First-principles data

Q: What does ωB97X-D3(BJ) give for gaseous SiCl2(NH3)⁻ (doublet, in loosely held pieces, anion of: amminedichlorosilicon)?
A: The Si partial atomic charge (Hirshfeld) is -0.25 e, the charge on each chlorine atom by Hirshfeld partitioning is -0.33 e, the Hirshfeld atomic spin population of silicon is 0.81 and the Hirshfeld spin population ρ_spin of each Cl is 0.08.

Q: What does r2SCAN+rVV10 give for wurtzite GaN carrying Mg on the cation sublattice at 8.33% site occupancy and O on the anion sublattice at 8.33% site occupancy (0 GPa, one Ga44Mg4N44O4 quasirandom supercell, lowest of the unconstrained ferroelectric switching paths found, 48 formula units)?
A: The cell volume per cation at the saddle point is 23.36 Å^3, the (c/a)_TS is 1.643 and the calculated energy gap (at the transition state) is 2.14 eV.

Q: What does PBEsol give for the band of the antisymmetric N-H stretch of hydrogen-bonded NH2 bonded to Hf and Si (one mode per cell) at the reacting site after the step N-H* + Hf(OMe)4 → N-Hf(OMe)3* + MeOH on (0001)-oriented β-Si3N4 with 6.0 NH2 and 6.0 NH surface species per nm² (1.5 nm² per periodic cell) (remark: not checked against measurements; the product may have lower forms)?
A: The IR intensity per cell with the field normal to the surface is 41 km/mol.

Q: What does rev-vdW-DF2 give for the decomposition of chemisorbed or physisorbed CH4 to surface-bound CH3 and H on Co/Si-terminated CoSi2(110) (remark: this method missed its lab check)?
A: The activation barrier relative to the adsorbed reactant is 0.96 eV and the transition-state energy referenced to the vapour-phase reactant is 0.82 eV.

Task: estimate the r2SCAN-D4//ωB97X-D3(BJ) result for the reaction AlH2(OH)(g) + e⁻ → AlH2(g) + OH⁻(g) (remark: not checked against measurements).
Answer: Eth (thermochemical, 0 K) 3.73 eV

Q: What does RPBE on r2SCAN geometries give for aluminum replacing copper at the intrinsic stacking fault on the (111) plane in cubic Cu (Fm-3m) (remark: not checked against measurements)?
A: The E_seg at the site nearest the fault plane, negative for binding is -0.047 eV.

Q: What does ωB97X-D3(BJ) give for gaseous GaFBr2 (name: dibromofluorogallium)?
A: The harmonic vibrational wavenumber (mode 1 of 6, in increasing order) is 85 1/cm, the harmonic vibrational wavenumber (mode 2 of 6, in increasing order) is 145 1/cm, the harmonic vibrational wavenumber (mode 3 of 6, in increasing order) is 154 1/cm, the harmonic vibrational wavenumber (mode 4 of 6, in increasing order) is 281 1/cm, the harmonic vibrational wavenumber (mode 5 of 6, in increasing order) is 381 1/cm and the harmonic vibrational wavenumber (mode 6 of 6, in increasing order) is 707 1/cm.

Q: What does PBEsol at r2SCAN's lattice give for the (H_i–C_Si) defect complex in 4H-SiC (4H polytype, charge +1, Cs symmetry, local vibrational mode: the highest of 6, mainly a stretch of C-H)?
A: The harmonic frequency calculated in the 96-atom host supercell with one k-point is 2880 1/cm.

Task: estimate the LAK on r2SCAN geometries result for an O atom (bonded to 2 In and 2 Zn; 3.61 Å from the defect) at interstitial H (charge +1; as a hydroxyl; nearest metals Zn at 2.5 Å, Zn at 2.7 Å, Zn at 2.8 Å, In at 2.9 Å and Ga at 3.6 Å) in a-In–Ga–Zn–O with cation ratio In:Ga:Zn = 4:2:3 (remark: such values missed their lab check; a learned potential made the glass).
Answer: C_Q(¹⁷O) -2.70 MHz

Task: estimate the RPBE//rev-vdW-DF2 result for an adlayer of IrCp on Ir(211) (1.82 nm² cell) (remark: not checked against measurements; a forced packing, past saturation).
Answer: average formation energy per adsorbate at a coverage of 4.9 nm⁻², relative to bulk Ir and gas-phase CH4 and H2 7.15 eV

Task: estimate the ωB97M-V//r2SCAN+rVV10 result for the reaction [C6H6N]* + Hf(OtBu)4 → OtBu* + [C6H6N]Hf(OtBu)3 (Hf(OtBu)4 = tetrakis(tert-butoxo)hafnium) at a full inhibitor layer of aniline (bound by aniline + OH* → C6H6N* + H2O; 4.2 per nm²), less one molecule per cell, on a-HfO2 with a surface OH coverage of 6.7 per nm² (in-plane cell area 1.19 nm²) (remark: not checked against measurements; an unconfirmed saddle; crowded by its periodic images; one patch of a glass that a learned potential made).
Answer: Ea from the adsorbed state 1.55 eV

Task: estimate the DD-r2SCAN result for S on O's site in MgO (Fm-3m) (net spin 0 μB at charge +2 and 1 μB at charge +1).
Answer: configuration-coordinate difference ΔQ between the q = +2 and q = +1 equilibrium geometries 4.61 amu^½ Å and largest atomic displacement between the +2 and +1 charge states 0.81 Å

Task: estimate the r2SCAN ΔSCF result for an O atom (neighbours Ga at 1.85 Å (which has 4 O), Ga at 1.86 Å (4 O), Ga at 1.93 Å (3 O); 3.13 Å from the defect) at an O vacancy (charge 0; the missing O was bonded to 3 Ga; nearest metals Ga at 1.4 Å, Ga at 1.6 Å, Ga at 2.3 Å, Ga at 3.4 Å and Zn at 3.4 Å) in amorphous gallium-zinc oxide (2:1 Ga:Zn) (remark: not checked against measurements; a learned potential made the glass).
Answer: EB(O 1s) − ⟨EB(O 1s, defect-free film)⟩ 0.27 eV

Q: What does r2SCAN+rVV10 give for ZrCl4 on the hydroxylated (111) surface of cubic bixbyite In2O3, 3.4 bridging OH nm⁻² (coverage 0.56 per nm², reacted: split into ZrCl3 (on In and O) and Cl (on In), 1 Zr-Cl bond opened) (remark: not checked against measurements; other products may be lower)?
A: The reactive chemisorption energy, gas-phase reference (negative = exothermic) is -3.49 eV.

Q: What does r2SCAN give for O at a vacancy trap on the Rh sublattice of cubic AlRh (Pm-3m) (O adjacent to 4 Al and 1 Rh) (remark: rough, from a coarse k-mesh)?
A: The relaxation volume is -1.1 Å^3.

Task: estimate the HSE06 + transition-state theory with r2SCAN prefactors result for H interstitial in 2:3:1 (In:Ga:Zn) amorphous In-Ga-Zn oxide (average over sites) (remark: a learned potential made the glass; not checked against measurements).
Answer: base-10 logarithm of the transition-state-theory rate (per second) of the lowest-barrier proton migration step to another O, q = +1, 100 °C 5.5, base-10 logarithm of the transition-state-theory rate (per second) of the lowest-barrier proton migration step to another O, q = +1, 250 °C 7.6 and base-10 logarithm of the transition-state-theory rate (per second) of the lowest-barrier proton migration step to another O, q = +1, 400 °C 8.7